amorphous 49.3La2O3·50.7BaO by r²SCAN+rVV10 (remark: a learned potential made the glass) → constant-volume specific heat (harmonic approximation, 100 K) 0.184 J g⁻¹ K⁻¹, constant-volume specific heat (harmonic approximation, 150 K) 0.246 J g⁻¹ K⁻¹, constant-volume specific heat (harmonic approximation, 200 K) 0.283 J g⁻¹ K⁻¹, constant-volume specific heat (harmonic approximation, 250 K) 0.307 J g⁻¹ K⁻¹, constant-volume specific heat (harmonic approximation, 300 K) 0.321 J g⁻¹ K⁻¹, constant-volume specific heat (harmonic approximation, 400 K) 0.338 J g⁻¹ K⁻¹